First-principles data

At the PBE0-D3(BJ)//ωB97X-D3(BJ) level, the gas-phase oxidative addition of CH3OH to Ru(tmm)(CO)2 to give RuH(CH3O)(tmm)(CO)2 (tmm: trimethylenemethane) (remark: the same calculation in ωB97M-V missed its lab check on activation energies) shows a H(TS) − H(separated reactants) at 298 K on the singlet (S = 0) surface of 89.3 kJ/mol.
At the r2SCAN-D4//ωB97X-D3(BJ) level, the gas-phase reaction HfCp2Cl2 + cyclo[OSiH2OSiH2] → Hf(OSiH2OSiH2Cl)Cp2Cl (second reactant: a molecular model of a siloxane ring of two Si; surface modeled: silica) (remark: not checked against measurements) shows a H(TS) − H(separated reactants) at 298 K on the singlet (S = 0) surface of -17.5 kJ/mol.